First-principles data

compound  space group  case  method  result  measured
Cu4In3Sn2Sb  P3m1  -  DFT-r2SCAN  ΔE_f 0.0 eV/atom  -
Ca2MoO4  Cmce  at 8 GPa  DFT-r2SCAN  a-axis lattice constant 12.53 Å; cell length b 5.224 Å; unit cell dimension c 5.228 Å; density 4.658 g/cc; average nearest-neighbor distance 2.051 Å; average of the 6 shortest interatomic distances from the Mo site 1.972 Å  -
cubic KCdF3  Pm-3m  on the lattice of RbCdF3  GW (G0W0@r2SCAN)  energy at which optical absorption first reaches 10 per micrometre 8.316 eV; optical reflectivity at a wavelength of 589 nm 2.698 %; refractive index n (λ = 589 nm) 1.393; k (589 nm) 0.000; refractive index n (λ = 193 nm) 1.481; k (193 nm) 0.000  unstrained KCdF3 (Pnma): refractive index = 1.46 (at 589 nm)
MgCu2WN4  I-42m  -  PBEsol+DMFT  calculated E_gap 0.0 eV  -